DFT results

[PBEsol at r2SCAN's lattice] AlN, complex formed by Sc incorporated on the Al sublattice and H at an interstitial site, charge +1, Cs symmetry, local vibrational mode: the highest of 3, mainly a stretch of N-H: harmonic wavenumber = 3074 cm-1
[DFT-PBEsol] α-cristobalite SiO2(101) with 4.9 single silanols per nm², band of the C-C stretch of CH3 bonded to C (mixed with the rock of CH3 bonded to C; bend of CH bonded to two C and Ru; one mode per cell) at the reacting site after the step O-H* + Ru(EtCp)(dmpd) → O-Ru(EtCp)* + Hdmpd (dmpd = 2,4-dimethylpentadienyl), 1.6 nm² cell (remark: such values missed their lab check in r2SCAN+rVV10; the product may have lower forms): harmonic wavenumber = 961 cm-1
[rev-vdW-DF2] hydroxyl-terminated monoclinic HfO2(-111) with 2.3 terminal and 2.3 bridged OH per nm², band of the O-H stretch of hydrogen-bonded OH bonded to two Hf (one mode per cell) at the reacting site before the step O-H* + SiMe3Cl → O-SiMe3* + HCl, computational cell 1.3 nm² in area (remark: such values missed their lab check in r2SCAN+rVV10): harmonic wavenumber = 2949 cm-1
[DFT-PBEsol] otherwise hydrogen-saturated 2×1 silicon (001) surface, band of the antisymmetric deformation of CH3 bonded to Ge (2 modes per cell) at the reacting site after the step SiH3CH3(g) → SiH3* + CH3* (at the two atoms of one dimer (bare Ge and bare Ge)), computational cell 2.4 nm² in area (remark: the product may have lower forms): harmonic wavenumber (intensity-weighted mean) = 1377 cm-1